{"formula": "Al2Sc", "sg": "Fd-3m", "case": "scandium atoms randomly occupying aluminum lattice sites, 5.9 per 100 lattice sites, or 9% of the Al sites", "xc": "r²SCAN on PBEsol geometries", "approximate relative contribution of scandium to the PDOS at EF [%]": 91, "approximate relative contribution of aluminum to the PDOS at EF [%]": 9}
{"formula": "PtSi", "sg": "Pnma", "case": "silicon atoms randomly occupying platinum lattice sites, 6.0 per 100 lattice sites, or 12% of the Pt sites", "xc": "r²SCAN on PBEsol geometries", "remark": "the perfect host distorts too; many defects may have changed form on relaxing", "approximate relative contribution of silicon to the PDOS at EF [%]": 29, "approximate relative contribution of platinum to the PDOS at EF [%]": 71}
{"formula": "VSi2", "sg": "P6222", "case": "antisite disorder, long-range order parameter 0.90, where 1 is ordered and 0 random", "xc": "r²SCAN on PBEsol geometries", "approximate relative contribution of vanadium to the PDOS at EF [%]": 91, "approximate relative contribution of silicon to the PDOS at EF [%]": 9}
{"formula": "Al3Ti", "sg": "I4/mmm", "case": "O atoms dispersed at random in the lattice interstices, D022 structure, 6.2 per 100 lattice sites", "xc": "r²SCAN on PBEsol geometries", "approximate relative contribution of titanium to the PDOS at EF [%]": 85, "approximate relative contribution of aluminum to the PDOS at EF [%]": 12, "approximate relative contribution of oxygen to the PDOS at EF [%]": 3}
{"formula": "Cu", "sg": "Fm-3m", "case": "H atoms dispersed at random in the lattice interstices, 2.9 per 100 lattice sites", "xc": "r²SCAN on PBEsol geometries", "approximate relative contribution of copper to the PDOS at EF [%]": 100, "approximate relative contribution of hydrogen to the PDOS at EF [%]": 0.0}
{"formula": "FeSi2 in amorphous form", "case": "melt-quenched, begun with parallel moments", "xc": "PBEsol", "remark": "a learned potential made the glass", "approximate fraction of the projected DOS at the Fermi energy on Fe atoms [%]": 86, "approximate fraction of the projected DOS at the Fermi energy on Si atoms [%]": 14}
{"formula": "Ru2Al3", "sg": "I4/mmm", "case": "O atoms dispersed at random in the lattice interstices, 12.0 per 100 lattice sites", "xc": "r²SCAN on PBEsol geometries", "remark": "a cell changed shape, which a film might not allow", "approximate relative contribution of aluminum to the PDOS at EF [%]": 4, "approximate relative contribution of ruthenium to the PDOS at EF [%]": 93, "approximate relative contribution of oxygen to the PDOS at EF [%]": 3}
{"formula": "Co", "sg": "P6_3/mmc", "case": "silicon atoms randomly occupying cobalt lattice sites, 3.1 per 100 lattice sites, begun with parallel moments", "xc": "PBEsol", "approximate relative contribution of cobalt to the PDOS at EF [%]": 100, "approximate relative contribution of silicon to the PDOS at EF [%]": 0.0}
{"formula": "W54Si36N10 in amorphous form", "case": "melt-quenched", "xc": "r²SCAN on PBEsol geometries", "remark": "a learned potential made the glass", "approximate fraction of the projected DOS at the Fermi energy on W atoms [%]": 92, "approximate fraction of the projected DOS at the Fermi energy on Si atoms [%]": 6, "approximate fraction of the projected DOS at the Fermi energy on N atoms [%]": 2}
{"formula": "CuAl", "sg": "C2/m", "case": "random vacancies on the Al sublattice, 6.0 per 100 lattice sites, or 12% of the Al sites", "xc": "r²SCAN on PBEsol geometries", "approximate relative contribution of aluminum to the PDOS at EF [%]": 24, "approximate relative contribution of copper to the PDOS at EF [%]": 76}
{"formula": "TaN", "sg": "Fm-3m", "case": "randomly placed C atoms on N sites, 12.0 per 100 lattice sites, or 24% of the N sites", "xc": "r²SCAN on PBEsol geometries", "remark": "the perfect host distorts too", "approximate relative contribution of tantalum to the PDOS at EF [%]": 87, "approximate relative contribution of nitrogen to the PDOS at EF [%]": 11, "approximate relative contribution of carbon to the PDOS at EF [%]": 3}
{"formula": "Mo", "sg": "Im-3m", "case": "O atoms dispersed at random in the lattice interstices, 3.0 per 100 lattice sites", "xc": "r²SCAN on PBEsol geometries", "approximate relative contribution of molybdenum to the PDOS at EF [%]": 99, "approximate relative contribution of oxygen to the PDOS at EF [%]": 1}
{"formula": "Ni2Al3", "sg": "P-3m1", "case": "random vacancies on the Ni sublattice, 12.0 per 100 lattice sites, or 30% of the Ni sites", "xc": "r²SCAN on PBEsol geometries", "approximate relative contribution of aluminum to the PDOS at EF [%]": 26, "approximate relative contribution of nickel to the PDOS at EF [%]": 74}
{"formula": "RhAl", "sg": "Pm-3m", "case": "randomly placed Al atoms on Rh sites, 2.8 per 100 lattice sites, or 6% of the Rh sites", "xc": "r²SCAN on PBEsol geometries", "approximate relative contribution of rhodium to the PDOS at EF [%]": 95, "approximate relative contribution of aluminum to the PDOS at EF [%]": 5}
{"formula": "MoSi2", "sg": "I4/mmm", "case": "H atoms dispersed at random in the lattice interstices, 12.2 per 100 lattice sites", "xc": "r²SCAN on PBEsol geometries", "approximate relative contribution of molybdenum to the PDOS at EF [%]": 71, "approximate relative contribution of silicon to the PDOS at EF [%]": 29, "approximate relative contribution of hydrogen to the PDOS at EF [%]": 0.0}
{"formula": "TiSi2", "sg": "Cmcm", "case": "O atoms dispersed at random in the lattice interstices, 6.1 per 100 lattice sites", "xc": "r²SCAN on PBEsol geometries", "approximate relative contribution of titanium to the PDOS at EF [%]": 80, "approximate relative contribution of silicon to the PDOS at EF [%]": 18, "approximate relative contribution of oxygen to the PDOS at EF [%]": 2}
{"formula": "Ir80Si20 in amorphous form", "case": "melt-quenched", "xc": "r²SCAN on PBEsol geometries", "remark": "a learned potential made the glass", "approximate fraction of the projected DOS at the Fermi energy on Ir atoms [%]": 99, "approximate fraction of the projected DOS at the Fermi energy on Si atoms [%]": 1}
{"formula": "amorphous W48Si12N40", "case": "melt-quenched", "xc": "r²SCAN on PBEsol geometries", "remark": "a learned potential made the glass", "approximate fraction of the projected DOS at the Fermi energy on W atoms [%]": 88, "approximate fraction of the projected DOS at the Fermi energy on Si atoms [%]": 2, "approximate fraction of the projected DOS at the Fermi energy on N atoms [%]": 10}
{"formula": "NiSi2", "sg": "Fm-3m", "case": "random vacancies on the Si sublattice, 2.9 per 100 lattice sites, or 4% of the Si sites", "xc": "r²SCAN on PBEsol geometries", "approximate relative contribution of nickel to the PDOS at EF [%]": 68, "approximate relative contribution of silicon to the PDOS at EF [%]": 32}
{"formula": "OsAl", "sg": "Pm-3m", "case": "osmium atoms randomly occupying aluminum lattice sites, 6.1 per 100 lattice sites, or 12% of the Al sites", "xc": "r²SCAN on PBEsol geometries", "remark": "run without spin, though such a defect may be magnetic", "approximate relative contribution of aluminum to the PDOS at EF [%]": 0.0, "approximate relative contribution of osmium to the PDOS at EF [%]": 100}
{"formula": "Rh2Si", "sg": "Pnma", "case": "random vacancies on the Si sublattice, 6.2 per 100 lattice sites, or 19% of the Si sites", "xc": "r²SCAN on PBEsol geometries", "remark": "the perfect host distorts too", "approximate relative contribution of silicon to the PDOS at EF [%]": 1, "approximate relative contribution of rhodium to the PDOS at EF [%]": 99}
{"formula": "Ta54Si36C10 in amorphous form", "case": "melt-quenched", "xc": "r²SCAN on PBEsol geometries", "remark": "a learned potential made the glass", "approximate fraction of the projected DOS at the Fermi energy on Ta atoms [%]": 91, "approximate fraction of the projected DOS at the Fermi energy on Si atoms [%]": 7, "approximate fraction of the projected DOS at the Fermi energy on C atoms [%]": 2}
{"formula": "RuAl", "sg": "Pm-3m", "case": "H atoms dispersed at random in the lattice interstices, 6.1 per 100 lattice sites", "xc": "r²SCAN on PBEsol geometries", "approximate relative contribution of ruthenium to the PDOS at EF [%]": 100, "approximate relative contribution of aluminum to the PDOS at EF [%]": 0.0, "approximate relative contribution of hydrogen to the PDOS at EF [%]": 0.0}
{"formula": "Ti36W54N10 in amorphous form", "case": "melt-quenched", "xc": "r²SCAN on PBEsol geometries", "remark": "its elements have begun to separate, so it may depend on the cell's size; a learned potential made the glass", "approximate fraction of the projected DOS at the Fermi energy on Ti atoms [%]": 43, "approximate fraction of the projected DOS at the Fermi energy on W atoms [%]": 56, "approximate fraction of the projected DOS at the Fermi energy on N atoms [%]": 1}